Calculated properties

LDA run on Ge4SeTe3 in C2/m finished: formation energy = -0.08 eV per atom